First-principles data

Within WC, the (001) surface of Co2NiSi6 [Immm, no. 71] (slab thickness = 22.5 Å) (remark: doubtful: it includes the strain energy of another functional's geometry) is found to have a surface energy of 1.9 J/m².